Simulation summary

| Formula | Space group | Case | Method | Remark | Result |
|---|---|---|---|---|---|
| (100) InMg6Ba2 surface | C2/m | 21.2 Å film | r2SCAN+D3(BJ) | - | E_vac − EF 2.61 eV |
| Bi4Sb2Se4Te5 | Cm | atomically thin sheet, 1 layer | HSEsol | - | computed bandgap 1.03 eV |
| (10-11) Zn2MgN2 surface | P-3m1 | 10.2 Å film | optPBE-vdW | doubtful: it includes the strain energy of another functional's geometry | surface energy σ 0.88 J/m² |
| (11-20) InMg2N surface | P63/mmc | 6.4 Å film | PBEsol | doubtful: the cells may differ in a second way, such as a distortion that only some of them made, so their differences needn't come from the stated change | density of states within about 0.2 eV of the Fermi energy 0.260 states/eV per atom |